DFT results

Calculations on catangasite (Ca₃Ga₃TaSi₂O₁₄) with HSE yield a calculated minimum direct band gap of 5.99 eV.